{"compound": "hafnium titanium vanadium silicide HfTi₂VSi₈", "space_group": "P1", "system": "neutral vanadium-on-Si antisite (next to 2 Hf, 2 Si and 4 Ti), 36 atoms per supercell, pure elements as reference", "method": "HSE06 hybrid DFT", "remark": "doubtful: it includes the strain energy of another functional's geometry", "defect formation enthalpy ΔHf [eV]": 0.78}
{"compound": "ScCoBN(100)", "space_group": "P4/nmm", "system": "t_film = 6.6 Å", "method": "DFT-LDA", "theoretical band-gap energy [eV]": 0.00}
{"compound": "Nb-Mo-Cu compound Nb₂MoCu", "space_group": "P4/mmm", "system": "neutral Mo-on-Nb antisite, calculated in a cell of 32 atoms", "method": "WC", "mean density of states in a window of roughly ±0.4 eV centred on EF [states/eV per atom]": 0.759}
{"compound": "W-Mn compound WMn₂", "space_group": "P6₃/mmc", "method": "DFT-LDA", "remark": "doubtful: it includes the strain energy of another functional's geometry", "E_form [eV per atom]": -0.15}
{"compound": "Mg₄Al₂Ta₂SeN₇", "space_group": "Cm", "system": "two solute atoms near each other", "method": "r2SCAN+D3(BJ)-ATM", "remark": "doubtful: it includes the strain energy of another functional's geometry", "energy of the pair relative to the two isolated defects [eV]": 0.511}
{"compound": "Ag5Cu3", "space_group": "R3m", "system": "(11-20) surface, 4.2 Å film", "method": "r2SCAN meta-GGA", "avg. NN distance rNN [Å]": 2.602, "extent of the slab's atomic coordinates along the surface normal [Å]": 2.851, "shortest nearest-neighbor distance [Å]": 2.313}
{"compound": "Fe-Co-Pd-Ni compound Fe₂CoPdNi₂", "system": "(100) slab, thickness ≈ 11 Å, indices referred to the ordered cell, Mn substituted for the outermost Ni", "method": "HSE12s", "mean density of states in a window of roughly ±0.2 eV centred on EF [states/eV per atom]": 0.284, "spin polarisation of the electronic states near the Fermi level [%]": -17.64, "max. atomic spin moment ms [μ_B]": 4.373}
{"compound": "TiTa5W6", "space_group": "Immm", "system": "(001) surface, 20.3 Å film", "method": "r2SCAN meta-GGA", "E_surf [J/m^2]": 3.03}
{"compound": "sodium uranium sulfide Na₂US₃", "space_group": "C2/m", "method": "rVV10", "net magnetization [μB per atom]": 0.33}
{"compound": "PbZn3S4", "space_group": "P-43m", "system": "Al substituting for Zn, 1 in 12", "method": "DFT (PBEsol)", "theoretical largest energy gap near the Fermi level [eV]": 0.570, "theoretical occupied-unoccupied gap [eV]": 0.000}
{"compound": "YTaO4", "space_group": "I41md", "method": "DFT (PBEsol)", "effective mass of electrons [m0]": 0.96}
{"compound": "SiGe", "space_group": "R3", "system": "neutral Si vacancy (next to 2 Ge and 2 Si), 32-atom cell", "method": "HSE06 hybrid DFT", "theoretical occupied-unoccupied gap [eV]": 0.000}
{"compound": "zinc molybdenum oxide ZnMoO₄", "space_group": "P2/c", "system": "Fe at the Zn position, on 1 of 4 sublattice sites", "method": "mBEEF", "theoretical occupied-unoccupied gap [eV]": 0.217}
{"compound": "platinum tantalum sulfide PtTa₂S₆", "space_group": "C2/m", "system": "Sb at the S position (site 2 of 3), on 1 of 18 sublattice sites", "method": "HSE06+D3(BJ)", "mean density of states in a window of roughly ±0.4 eV centred on EF [states/eV per atom]": 0.125}
{"compound": "Hf3Ti2W", "space_group": "Cmmm", "method": "DFT-LDA", "remark": "doubtful: the cell and its end members may not have kept one structure", "Ti₅W–Hf₅W mixing energy (Cmmm endmembers as reference) [meV per atom]": 35.14}
{"compound": "Ge₂Si₅C₅Sn₂", "space_group": "R3m", "method": "HSE06 hybrid DFT", "mean density of states in a window of roughly ±0.4 eV centred on EF [states/eV per atom]": 0.105}
{"compound": "InGaAl2P4", "space_group": "P2221", "system": "Se substituting for P (next to 4 Al), 1 in 16", "method": "DFT-LDA", "theoretical largest energy gap near the Fermi level [eV]": 1.204, "theoretical occupied-unoccupied gap [eV]": 0.000}
{"compound": "Zr3Pd4", "space_group": "R-3", "system": "Pt substituting for Pd (site 2 of 3), 1 in 16", "method": "r2SCAN meta-GGA", "mean density of states in a window of roughly ±0.4 eV centred on EF [states/eV per atom]": 0.697}
{"compound": "rubidium sodium gold oxide RbNa₂AuO₂", "space_group": "Pnnm", "system": "(010) slab, t_film = 10.1 Å", "method": "r2SCAN meta-GGA", "electron affinity χ [eV]": 0.78}
{"compound": "zirconium iridium boride Zr₂Ir₆B", "space_group": "P4/mmm", "method": "r2SCAN-L", "mean density of states in a window of roughly ±0.4 eV centred on EF [states/eV per atom]": 0.408}
{"compound": "hexagonal WS₂", "system": "Lu at the W position, on 1 of 8 sublattice sites", "method": "SevenNet-l3i5+D3(BJ) (machine-learned potential)", "ΔE_sub [eV]": -0.61}
{"compound": "Cu3NiTe4", "space_group": "P-43m", "method": "DFT-LDA", "mean density of states in a window of roughly ±0.4 eV centred on EF [states/eV per atom]": 0.729}
{"compound": "Ba2CaCr2O6", "space_group": "I4/mmm", "system": "neutral Cr vacancy, 44-atom cell", "method": "DFT (PBEsol)", "total spin magnetic moment of the cell [μ_B]": 18, "max. atomic spin moment ms [μ_B]": 2.297}
{"compound": "bismuth gallium oxide Bi₃GaO₆", "space_group": "P2₁/c", "system": "F at the O position (site 2 of 3), on 1 of 24 sublattice sites", "method": "DFT (PBEsol)", "theoretical largest energy gap near the Fermi level [eV]": 2.067, "theoretical occupied-unoccupied gap [eV]": 0.000}
{"compound": "sodium thallium aluminum fluoride NaTl₂AlF₆", "space_group": "Fm3̄m", "system": "(110) slab, t_film = 5.9 Å", "method": "HSEsol+SOC", "theoretical min. direct gap [eV]": 5.284}
{"compound": "V₄N₂PAs", "space_group": "P6̄m2", "method": "r2SCAN meta-GGA", "mean density of states in a window of roughly ±0.2 eV centred on EF [states/eV per atom]": 0.661}
{"compound": "titanium rhodium nitride Ti₂RhN", "space_group": "R3̄m", "method": "HSE12s", "mean density of states in a window of roughly ±0.4 eV centred on EF [states/eV per atom]": 0.513}
{"compound": "baddeleyite TiO₂", "system": "As at the Ti position, 12.5% As-doped", "method": "SOGGA", "remark": "doubtful", "total spin magnetic moment of the cell [μ_B]": 0.377, "max. atomic spin moment ms [μ_B]": 0.075}
{"compound": "TaMo4", "space_group": "I4/mmm", "system": "Nb substituting for Mo (8-fold site), 1 in 20", "method": "DFT (PBEsol)", "remark": "doubtful: the average over energy may be far from the value at the Fermi level itself, and can even change the other way", "mean density of states in a window of roughly ±0.4 eV centred on EF [states/eV per atom]": 0.478}
{"compound": "Pt-Ag compound Pt₃Ag₅", "space_group": "P4/mmm", "system": "Cd at the Ag position (site 2 of 3), on 1 of 20 sublattice sites", "method": "AM05", "remark": "doubtful", "mean density of states in a window of roughly ±0.4 eV centred on EF [states/eV per atom]": 0.728}
{"compound": "nickel platinum silicide NiPtSi₄", "space_group": "P4/mmm", "method": "PBEsol+DMFT", "maximum dynamically screened moment of a d shell in the paramagnetic state [μ_B]": 0.010, "maximum equal-time d-shell moment [μ_B]": 0.981, "mass enhancement m*/m": 1.032}
{"compound": "lead zinc sulfide Pb₃Zn₂S₅", "space_group": "C2/m", "system": "neutral Pb-on-Zn antisite, 30 atoms per supercell, pure elements as reference", "method": "PET-OMAD-S (machine-learned potential)", "defect formation enthalpy ΔHf [eV]": 0.06}